Simulation summary

IrS$_{2}$ (No. 62); HSE06+SOC; ratio of c-axis electrical conductivity to relaxation time at 600 K without doping: 0.00014 ×10¹⁸ per Ω m s; ratio of c-axis electrical conductivity to relaxation time at 900 K without doping: 0.0088 ×10¹⁸ per Ω m s